Computed values

When a surface Cl atom (bonded to Ge, and to Mg of the adsorbate; 0.2 Å below the adsorbate-free surface's top heavy atom) beside reacted MgCp2 (turned into C10H10ClMg (with Cl from the slab, on Cl and Si)) on dimerized (100) surface of Si0.5Ge0.5 with (2×1) periodicity and one chlorine atom adsorbed on each dimer atom (surface concentration Γ = 0.82 nm⁻²) is calculated with PBEsol ΔSCF on r2SCAN+rVV10 geometries (remark: its lab check passed, but had no case like this; one random arrangement of the alloy; other products may be lower), the E_B(Cl 2p3/2) (adsorbate-free surface E_vac = 0, calibrated to one experimental line) is 204.61 eV.
We ran B3LYP-D4/C-PCM with 12 explicit outer waters on aqueous [Sc(H3SiO4)(OH)(H2O)4]⁺ (octahedral, singlet, ligand bound by 1 O, protonated at O ×3; ligand, in any protonation state: silicate) and found that its mean length of the bonds between Sc and ligand O is 1.953 angstrom, its mean Sc–O(hydroxido) bond length is 2.025 angstrom, its mean bond length ⟨Sc–O_w⟩ is 2.220 angstrom, its number of hydrogen bonds donated to outer-sphere water molecules is 11 and its number of hydrogen bonds donated to the solute by outer-shell water molecules is 5.